First-principles data

K2BiNpS4 in P2/m by r2SCAN+rVV10 -> volume 27.0 Å³ per atom
ScPd₆Zn₃ in #11 by r2SCAN meta-GGA -> volume 14.8 Å³ per atom
BaAuZn₂P in #107 by r2SCAN meta-GGA -> volume 21.3 Å³ per atom
Zr4TiRu5 in P4/mmm by r2SCAN meta-GGA -> volume 16.7 Å³ per atom
Y₂ZrAg in #123 by r2SCAN meta-GGA -> volume 25.7 Å³ per atom
RbHgIrCl₆ in #149 by r2SCAN+rVV10 -> volume 29.4 Å³ per atom
Ba₆Sb₃IBr₂ in #12 by r2SCAN+rVV10 -> volume 42.9 Å³ per atom
Ca₂Rh₃Zn in #166 by r2SCAN meta-GGA -> volume 17.6 Å³ per atom